Relaxed structures from a DFT study of interstitial Zn at the Sb core of the 90° Shockley partial in GaSb (F-43m)

They can include metastable forms and reference structures, such as a clean host or a free molecule. Learned potentials proposed many of the starting structures, and made any amorphous part.

The defect in the dipole's cell (Ga288Sb288Zn, charge +1), relaxed in r2SCAN:
577
Lattice="21.2393 -21.3152 0.0118 23.7565 21.3152 -0.032 0 0 17.3492" pbc="T T T"
Sb 22.122 -18.208 0.016
Ga 24.598 -17.309 0.015
Sb 24.485 -14.653 0.009
Sb 16.975 -14.636 0.012
Ga 19.484 -13.748 0.014
Ga 26.952 -13.721 0.002
Sb 11.879 -11.09 0.018
Sb 19.443 -11.086 0.01
Sb 26.914 -11.081 -0.001
Ga 21.951 -10.206 0.005
Sb 21.98 -7.545 0.005
Ga 24.487 -6.657 0
Ga 31.907 -6.723 0.01
Ga 9.307 -6.621 0.017
Ga 16.982 -6.647 0
Sb 31.94 -4.078 0.004
Sb 39.188 -4.068 -0.001
Sb 9.218 -3.955 0.019
Sb 24.603 -3.995 -0.002
Ga 4.159 -3.105 0.018
Ga 19.652 -3.108 -0.001
Sb 20.006 -0.459 -0.001
Sb 41.356 -0.467 -0.016
Ga 1.256 0.452 0.027
Sb 22.853 3.105 -0.006
Sb 38.356 3.082 -0.015
Sb 15.52 3.234 -0.001
Ga 33.061 3.912 0.039
Ga 25.378 4.009 -0.008
Ga 40.857 4.021 -0.01
Ga 17.996 4.058 -0.001
Sb 33.094 6.606 0.014
Sb 18.067 6.691 0.003
Sb 25.501 6.667 -0.004
Ga 28.023 7.545 -0.001
Ga 35.621 7.533 -0.016
Ga 20.551 7.568 -0.005
Sb 20.575 10.216 0
Sb 28.065 10.21 -0.003
Ga 15.609 11.047 0.021
Ga 23.065 11.105 -0.01
Ga 30.582 11.096 0.01
Sb 23.03 13.76 -0.013
Sb 30.559 13.767 -0.004
Ga 18.045 14.598 -0.006
Ga 25.522 14.653 -0.012
Sb 25.419 17.311 -0.019
Ga 20.396 18.184 -0.009
Sb 3.791 -0.447 0.095
Ga 8.603 0.432 0.079
Sb 15.58 13.684 0.059
Ga 34.434 -3.285 0.159
Ga 14.948 0.674 0.336
Sb 34.893 -0.704 0.608
Ga 12.66 0.663 1.34
Sb 13.229 -3.861 2.005
Sb 37.555 -0.579 1.987
Sb 11.878 3.153 2.025
Sb 30.626 -11.098 2.144
Ga 13.174 -6.55 2.095
Ga 15.856 -3.046 2.142
Sb 31.03 -0.526 2.1
Sb 23.722 -0.444 2.15
Ga 26.274 0.458 2.094
Ga 42.562 0.467 2.133
Sb 26.634 3.104 2.149
Ga 36.944 3.903 2.127
Ga 7.035 4.056 2.122
Ga 14.29 4.146 2.132
Ga 9.418 7.589 2.098
Sb 21.668 17.276 2.142
Ga 24.136 18.189 2.147
Sb 23.814 20.85 2.149
Sb 18.389 -18.206 2.181
Ga 20.879 -17.296 2.187
Sb 20.749 -14.644 2.179
Sb 28.189 -14.621 2.153
Ga 15.665 -13.79 2.183
Ga 23.242 -13.758 2.176
Sb 15.653 -11.103 2.174
Sb 23.196 -11.103 2.171
Ga 33.126 -10.283 2.159
Ga 10.621 -10.162 2.193
Ga 18.176 -10.207 2.182
Ga 25.685 -10.207 2.171
Sb 33.11 -7.657 2.165
Sb 25.706 -7.556 2.168
Sb 10.635 -7.464 2.181
Sb 18.211 -7.534 2.187
Ga 20.738 -6.658 2.177
Ga 28.2 -6.681 2.159
Sb 5.461 -3.969 2.197
Sb 20.862 -3.994 2.182
Sb 28.285 -4.027 2.158
Ga 30.782 -3.184 2.179
Ga 37.979 -3.214 2.187
Ga 23.387 -3.094 2.166
Ga 7.97 -3.023 2.231
Sb 16.408 -0.43 2.241
Ga 18.899 0.448 2.199
Sb 4.598 3.101 2.172
Sb 19.149 3.104 2.17
Ga 21.644 4.003 2.166
Ga 29.205 3.962 2.156
Sb 29.295 6.638 2.159
Sb 36.885 6.602 2.151
Sb 21.763 6.659 2.164
Sb 14.352 6.757 2.167
Ga 31.839 7.503 2.199
Ga 16.847 7.563 2.172
Ga 24.262 7.561 2.164
Sb 16.854 10.197 2.186
Sb 24.307 10.22 2.164
Sb 31.868 10.199 2.176
Ga 19.33 11.092 2.168
Ga 26.812 11.114 2.163
Sb 19.292 13.741 2.167
Sb 26.792 13.777 2.161
Ga 21.773 14.626 2.156
Ga 29.3 14.68 2.168
Ga 35.586 -6.81 2.265
Ga 5.093 0.459 2.251
Sb 34.291 3.005 2.27
Sb 35.553 -4.179 2.351
Sb 7.68 -0.359 2.415
Ga 33.461 0.444 2.506
Sb 12.669 -0.379 3.871
Zn 36.084 1.028 3.893
Ga 12.077 -2.976 4.226
Ga 38.912 0.394 4.201
Ga 10.676 4.106 4.224
Sb 16.956 -14.68 4.348
Sb 24.482 -14.654 4.344
Ga 19.471 -13.779 4.346
Ga 26.961 -13.765 4.337
Sb 19.439 -11.112 4.343
Sb 26.907 -11.118 4.334
Ga 14.392 -10.159 4.331
Ga 21.948 -10.223 4.34
Ga 29.39 -10.247 4.318
Sb 21.982 -7.561 4.338
Sb 29.383 -7.613 4.327
Sb 14.41 -7.465 4.303
Ga 31.882 -6.829 4.331
Ga 24.484 -6.661 4.334
Sb 31.886 -4.209 4.335
Sb 24.602 -4.003 4.329
Ga 19.617 -3.085 4.346
Ga 27.105 -3.109 4.327
Sb 27.379 -0.456 4.303
Sb 41.431 -0.501 4.304
Ga 29.876 0.424 4.274
Ga 1.264 0.459 4.334
Sb 30.432 3.049 4.349
Sb 38.246 3.041 4.319
Sb 15.439 3.102 4.276
Sb 22.867 3.106 4.33
Sb 8.206 3.227 4.324
Ga 17.924 3.986 4.331
Ga 25.393 4.005 4.32
Ga 40.825 3.961 4.311
Sb 18.037 6.641 4.339
Sb 10.656 6.736 4.252
Sb 25.516 6.67 4.325
Ga 20.525 7.535 4.331
Ga 35.625 7.513 4.338
Ga 13.131 7.602 4.334
Ga 28.039 7.56 4.322
Sb 13.121 10.226 4.338
Sb 20.561 10.189 4.331
Sb 28.089 10.233 4.326
Ga 23.05 11.09 4.333
Ga 30.612 11.142 4.335
Sb 23.017 13.747 4.331
Sb 30.623 13.831 4.329
Ga 18.059 14.616 4.341
Ga 25.508 14.639 4.328
Sb 25.394 17.296 4.322
Ga 20.459 18.159 4.326
Sb 22.131 -18.205 4.354
Ga 24.607 -17.304 4.353
Sb 11.879 -11.104 4.355
Ga 16.956 -6.609 4.352
Ga 9.389 -6.501 4.358
Sb 39.233 -4.045 4.356
Sb 17.044 -3.936 4.362
Sb 9.415 -3.79 4.36
Ga 4.124 -3.118 4.354
Sb 3.77 -0.458 4.355
Sb 19.983 -0.438 4.419
Ga 15.153 0.43 4.39
Ga 22.53 0.455 4.354
Sb 33.092 6.585 4.396
Ga 15.621 11.043 4.362
Sb 15.606 13.673 4.399
Ga 34.303 -3.256 4.507
Ga 33.049 3.885 4.451
Ga 8.792 0.66 4.686
Sb 33.857 -0.641 4.976
Ga 11.074 0.649 5.694
Sb 31.172 -0.656 6.295
Sb 37.726 -0.492 6.407
Sb 11.824 3.139 6.372
Ga 9.43 7.577 6.44
Sb 18.368 -18.211 6.526
Ga 20.865 -17.307 6.522
Sb 20.74 -14.652 6.52
Sb 28.188 -14.611 6.521
Ga 23.236 -13.767 6.515
Ga 15.705 -13.743 6.513
Sb 15.674 -11.072 6.494
Sb 23.188 -11.111 6.512
Sb 30.632 -11.1 6.484
Ga 10.621 -10.167 6.523
Ga 18.194 -10.198 6.508
Ga 25.677 -10.219 6.5
Ga 33.119 -10.246 6.517
Sb 25.694 -7.57 6.504
Sb 33.111 -7.619 6.523
Sb 10.634 -7.471 6.523
Sb 18.228 -7.535 6.502
Ga 20.75 -6.658 6.504
Ga 28.187 -6.709 6.498
Ga 13.169 -6.555 6.493
Sb 28.25 -4.066 6.5
Sb 5.434 -4.003 6.513
Sb 20.874 -4 6.499
Sb 13.217 -3.862 6.48
Ga 30.733 -3.244 6.479
Ga 37.975 -3.162 6.509
Ga 23.399 -3.1 6.5
Ga 7.93 -3.049 6.509
Sb 23.74 -0.452 6.511
Ga 26.246 0.476 6.489
Ga 42.586 0.464 6.49
Sb 4.597 3.116 6.513
Sb 19.125 3.093 6.504
Sb 26.615 3.119 6.498
Ga 14.308 4.005 6.461
Ga 21.635 3.989 6.494
Ga 29.168 4.001 6.488
Ga 37.037 4.007 6.537
Ga 7.046 4.069 6.521
Sb 14.331 6.655 6.482
Sb 21.757 6.651 6.499
Sb 29.28 6.665 6.5
Sb 36.95 6.67 6.506
Ga 16.817 7.528 6.506
Ga 24.261 7.545 6.494
Ga 31.817 7.538 6.533
Sb 16.843 10.171 6.527
Sb 24.303 10.206 6.498
Sb 31.86 10.221 6.511
Ga 19.326 11.065 6.499
Ga 26.809 11.094 6.496
Sb 19.3 13.713 6.496
Sb 26.78 13.757 6.494
Ga 21.775 14.626 6.506
Ga 29.286 14.651 6.492
Sb 21.678 17.281 6.509
Ga 24.146 18.199 6.499
Sb 23.867 20.867 6.499
Ga 35.595 -6.782 6.568
Sb 35.568 -4.146 6.625
Ga 15.809 -3.007 6.553
Sb 7.343 -0.433 6.614
Ga 4.865 0.455 6.562
Ga 18.671 0.452 6.579
Sb 34.525 3.06 6.616
Sb 16.07 -0.347 6.736
Ga 35.279 0.494 6.909
Sb 11.07 -0.412 8.205
Ga 30.097 0.445 8.531
Sb 14.443 -7.517 8.639
Ga 11.718 -3.006 8.553
Sb 27.52 -0.455 8.599
Sb 41.401 -0.471 8.646
Ga 38.919 0.444 8.561
Sb 30.46 3.085 8.632
Ga 10.691 4.087 8.558
Sb 10.647 6.714 8.607
Ga 13.133 7.556 8.646
Sb 22.126 -18.207 8.696
Ga 24.602 -17.306 8.691
Sb 16.974 -14.637 8.688
Sb 24.488 -14.65 8.684
Ga 19.483 -13.749 8.69
Ga 26.955 -13.716 8.677
Sb 11.878 -11.095 8.696
Sb 19.442 -11.087 8.684
Sb 26.919 -11.075 8.673
Ga 14.403 -10.196 8.668
Ga 21.951 -10.206 8.68
Ga 29.412 -10.207 8.652
Sb 29.426 -7.562 8.665
Sb 21.98 -7.546 8.68
Ga 24.487 -6.656 8.675
Ga 31.918 -6.699 8.686
Ga 9.306 -6.62 8.692
Ga 16.981 -6.647 8.674
Sb 39.21 -4.099 8.658
Sb 9.217 -3.954 8.695
Sb 17.102 -3.985 8.668
Sb 24.603 -3.995 8.674
Sb 31.964 -4.049 8.68
Ga 4.16 -3.106 8.7
Ga 19.651 -3.108 8.673
Ga 27.112 -3.097 8.664
Sb 20.004 -0.459 8.673
Ga 1.271 0.455 8.74
Ga 22.515 0.459 8.655
Sb 8.27 3.11 8.659
Sb 22.852 3.106 8.668
Sb 38.353 3.069 8.682
Sb 15.519 3.233 8.672
Ga 33.063 3.898 8.73
Ga 25.377 4.01 8.666
Ga 40.851 4.02 8.672
Ga 17.996 4.058 8.671
Sb 33.095 6.595 8.689
Sb 18.067 6.691 8.676
Sb 25.5 6.667 8.67
Ga 28.023 7.545 8.672
Ga 35.621 7.526 8.67
Ga 20.551 7.569 8.668
Sb 13.124 10.184 8.653
Sb 20.575 10.217 8.674
Sb 28.064 10.21 8.672
Ga 15.608 11.052 8.692
Ga 23.066 11.102 8.67
Ga 30.582 11.095 8.683
Sb 15.581 13.69 8.729
Sb 23.032 13.756 8.674
Sb 30.558 13.766 8.67
Ga 18.056 14.576 8.658
Ga 25.523 14.652 8.667
Sb 25.421 17.31 8.667
Ga 20.409 18.177 8.665
Ga 34.464 -3.254 8.848
Sb 3.801 -0.448 8.788
Ga 8.602 0.433 8.756
Ga 14.948 0.673 9.009
Sb 34.992 -0.677 9.357
Ga 12.66 0.662 10.013
Sb 37.621 -0.654 10.594
Sb 13.229 -3.861 10.679
Sb 11.878 3.153 10.699
Sb 28.189 -14.621 10.827
Ga 23.244 -13.754 10.849
Sb 15.649 -11.107 10.846
Sb 23.199 -11.099 10.845
Sb 30.626 -11.099 10.817
Ga 33.126 -10.287 10.83
Ga 25.688 -10.203 10.844
Sb 33.113 -7.662 10.833
Sb 25.712 -7.551 10.841
Ga 28.206 -6.672 10.831
Ga 13.174 -6.551 10.77
Sb 28.299 -4.016 10.83
Ga 38.003 -3.269 10.843
Ga 23.384 -3.094 10.839
Ga 15.856 -3.046 10.816
Sb 31.086 -0.496 10.777
Sb 23.712 -0.443 10.825
Ga 26.259 0.46 10.769
Ga 42.519 0.47 10.836
Sb 4.6 3.101 10.849
Sb 19.148 3.105 10.843
Sb 26.63 3.105 10.823
Ga 36.928 3.859 10.84
Ga 21.643 4.005 10.84
Ga 29.201 3.966 10.83
Ga 7.036 4.056 10.797
Ga 14.29 4.145 10.806
Sb 29.293 6.64 10.833
Sb 36.882 6.569 10.829
Sb 21.762 6.662 10.84
Sb 14.352 6.756 10.841
Ga 9.418 7.588 10.772
Ga 16.847 7.562 10.845
Ga 24.262 7.56 10.839
Sb 24.306 10.219 10.842
Sb 31.869 10.198 10.849
Ga 19.331 11.09 10.844
Ga 26.812 11.112 10.839
Sb 19.29 13.737 10.845
Sb 26.792 13.776 10.84
Ga 21.767 14.634 10.839
Ga 29.301 14.679 10.844
Sb 21.656 17.288 10.833
Ga 24.127 18.192 10.829
Sb 23.783 20.852 10.843
Sb 18.391 -18.194 10.861
Ga 20.881 -17.292 10.863
Sb 20.751 -14.64 10.855
Ga 15.654 -13.795 10.856
Ga 10.621 -10.161 10.867
Ga 18.173 -10.209 10.855
Sb 10.635 -7.464 10.855
Sb 18.209 -7.535 10.86
Ga 35.588 -6.817 10.942
Ga 20.736 -6.659 10.85
Sb 5.463 -3.97 10.876
Sb 20.859 -3.995 10.856
Ga 30.794 -3.155 10.851
Ga 7.97 -3.023 10.908
Sb 16.408 -0.43 10.915
Ga 18.898 0.449 10.872
Ga 5.098 0.459 10.938
Ga 31.838 7.502 10.871
Sb 16.853 10.196 10.857
Sb 35.559 -4.187 11.033
Sb 34.28 3.007 10.952
Sb 7.684 -0.359 11.095
Ga 33.535 0.44 11.257
Sb 12.671 -0.379 12.544
Ga 12.079 -2.976 12.901
Sb 41.229 -0.464 12.939
Ga 29.866 0.438 12.908
Ga 38.652 0.448 12.889
Ga 10.677 4.105 12.899
Sb 10.655 6.734 12.926
Sb 22.131 -18.204 13.03
Ga 24.607 -17.304 13.028
Sb 16.969 -14.651 13.019
Sb 24.48 -14.655 13.019
Ga 19.48 -13.761 13.02
Ga 26.959 -13.768 13.011
Sb 11.88 -11.105 13.027
Sb 19.445 -11.1 13.017
Sb 26.904 -11.122 13.008
Ga 29.386 -10.255 12.992
Ga 14.392 -10.16 13.004
Ga 21.953 -10.216 13.013
Sb 21.985 -7.556 13.011
Sb 29.377 -7.622 12.999
Sb 14.41 -7.466 12.978
Ga 31.877 -6.853 13.001
Ga 24.486 -6.658 13.007
Ga 16.955 -6.609 13.027
Ga 9.391 -6.5 13.032
Sb 31.874 -4.236 12.995
Sb 39.212 -4.066 13.042
Sb 24.602 -4.001 13.001
Sb 17.044 -3.936 13.036
Sb 9.417 -3.79 13.035
Ga 4.12 -3.118 13.031
Ga 19.615 -3.085 13.021
Ga 27.106 -3.108 12.994
Sb 3.759 -0.458 13.033
Sb 27.374 -0.454 12.972
Ga 1.246 0.457 13.018
Ga 22.524 0.456 13.03
Sb 15.439 3.102 12.951
Sb 22.864 3.107 13.004
Sb 30.429 3.057 13.024
Sb 38.318 3.095 12.99
Sb 8.207 3.225 13
Ga 17.924 3.986 13.006
Ga 25.39 4.006 12.994
Ga 40.841 4.005 12.985
Sb 18.036 6.642 13.013
Sb 25.515 6.67 13
Ga 20.524 7.537 13.008
Ga 35.624 7.511 13.005
Ga 13.13 7.597 13.008
Ga 28.038 7.56 12.997
Sb 13.118 10.22 13.011
Sb 20.559 10.192 13.01
Sb 28.09 10.233 13.001
Ga 15.62 11.03 13.036
Ga 23.047 11.092 13.009
Ga 30.612 11.141 13.008
Sb 23.012 13.75 13.009
Sb 30.625 13.83 13.003
Ga 18.052 14.601 13.023
Ga 25.505 14.64 13.004
Sb 25.389 17.298 13
Ga 20.408 18.198 12.995
Sb 19.978 -0.437 13.095
Ga 15.154 0.43 13.065
Ga 33.048 3.9 13.124
Sb 33.088 6.594 13.071
Sb 15.602 13.657 13.073
Ga 34.285 -3.295 13.196
Ga 8.798 0.66 13.361
Sb 33.787 -0.7 13.699
Ga 11.079 0.65 14.369
Sb 31.145 -0.678 14.928
Sb 11.826 3.14 15.047
Ga 30.732 -3.278 15.142
Sb 37.648 -0.494 15.125
Ga 42.478 0.452 15.125
Ga 14.309 4.006 15.137
Ga 9.428 7.573 15.115
Sb 18.363 -18.206 15.19
Ga 20.861 -17.308 15.194
Sb 20.738 -14.652 15.193
Sb 28.186 -14.613 15.196
Ga 23.234 -13.768 15.19
Ga 15.703 -13.743 15.186
Sb 15.673 -11.072 15.17
Sb 23.186 -11.112 15.186
Sb 30.628 -11.106 15.158
Ga 33.117 -10.256 15.191
Ga 10.622 -10.166 15.194
Ga 18.194 -10.197 15.183
Ga 25.676 -10.221 15.175
Sb 25.692 -7.572 15.177
Sb 33.106 -7.631 15.197
Sb 10.635 -7.471 15.197
Sb 18.227 -7.534 15.177
Ga 35.593 -6.806 15.244
Ga 20.75 -6.658 15.179
Ga 28.185 -6.714 15.17
Ga 13.17 -6.555 15.168
Sb 28.243 -4.07 15.17
Sb 5.437 -4.004 15.185
Sb 20.874 -3.999 15.174
Sb 13.218 -3.862 15.155
Ga 37.953 -3.158 15.188
Ga 7.933 -3.05 15.182
Ga 23.399 -3.1 15.173
Ga 15.81 -3.007 15.229
Sb 23.738 -0.451 15.184
Ga 4.869 0.455 15.23
Ga 26.242 0.477 15.157
Sb 4.597 3.115 15.187
Sb 19.124 3.094 15.18
Sb 26.611 3.119 15.172
Ga 21.634 3.989 15.17
Ga 29.161 4.003 15.16
Ga 37.031 3.996 15.185
Ga 7.046 4.068 15.195
Sb 14.331 6.656 15.158
Sb 21.757 6.651 15.175
Sb 29.279 6.667 15.175
Sb 36.947 6.663 15.171
Ga 16.818 7.526 15.182
Ga 24.261 7.545 15.169
Ga 31.814 7.545 15.207
Sb 16.843 10.168 15.203
Sb 24.304 10.205 15.172
Sb 31.86 10.226 15.186
Ga 19.323 11.069 15.18
Ga 26.809 11.094 15.17
Sb 19.292 13.719 15.183
Sb 26.781 13.757 15.167
Ga 21.762 14.644 15.175
Ga 29.287 14.65 15.165
Sb 21.654 17.303 15.171
Ga 24.129 18.205 15.169
Sb 23.794 20.867 15.153
Sb 35.561 -4.177 15.304
Sb 7.346 -0.434 15.286
Ga 18.67 0.452 15.256
Sb 34.514 3.065 15.286
Sb 16.07 -0.347 15.411
Ga 35.199 0.486 15.58
Sb 11.072 -0.412 16.879
Ga 11.719 -3.006 17.228
Ga 30.103 0.448 17.197
Ga 10.691 4.087 17.233
Ga 14.405 -10.195 17.343
Ga 29.406 -10.217 17.327
Sb 29.415 -7.574 17.341
Sb 14.444 -7.516 17.315
Sb 17.103 -3.985 17.343
Ga 27.113 -3.1 17.336
Sb 27.525 -0.456 17.259
Ga 38.862 0.45 17.264
Ga 22.518 0.458 17.332
Sb 8.27 3.11 17.334
Sb 30.461 3.088 17.301
Sb 10.647 6.714 17.283
Ga 13.133 7.557 17.322
Sb 13.123 10.185 17.331
